DFT results

At the HSE06 level, nickel-site arsenic in hexagonal InNi<sub>3</sub> (substituted fraction x = 1/18) (remark: doubtful) shows a M<sub>tot</sub> per cell of 8.22 Bohr magnetons. At the PBEsol level, Pt substituting for Ni in CoNi2Cu3Al6 [Cmmm] (1 in 4) (remark: doubtful) shows a M<sub>tot</sub> per cell of 0.384 Bohr magnetons and a highest spin moment of any atom of 0.191 Bohr magnetons. At the GAM level, As substituting for Se in K2PbSSe [P-1] (1 in 6) shows a M<sub>tot</sub> per cell of 1 Bohr magnetons and a highest spin moment of any atom of 0.233 Bohr magnetons. According to r2SCAN, Se substituting for Cl in Rb2MnHgCl6 [I4/mmm] (1 in 18) (remark: not the ground state) has a M<sub>tot</sub> per cell of 14 Bohr magnetons and a highest spin moment of any atom of 4.368 Bohr magnetons.